First-principles data

formula & space group & case & theory & result \\
\hline
Li$_2$H$_4$O$_2$BrI & Pmm2 & -1% [001] uniaxial strain & LDA & strain energy 0.163 meV per atom; uniaxial stress σ (positive in tension) -0.404 GPa \\
In2Al5As4Bi3 & R3m & +0.8% uniaxial strain along [1-100] & HSE06 & strain energy 0.331 meV per atom; uniaxial stress σ (positive in tension) 0.675 GPa \\
Cd4Hg2S4TeSe & P1 & +1.5% biaxial strain in the (001) plane & LDA & strain energy 3.207 meV per atom; mean in-plane stress (negative in compression) 1.297 GPa \\
Cd2Hg2ZnS5 & R3m & +1.5% biaxial strain in the (0001) plane, other dimensions held & PET-OMAD-S (machine-learned potential) & strain energy 4.437 meV per atom; mean in-plane stress (negative in compression) 1.913 GPa \\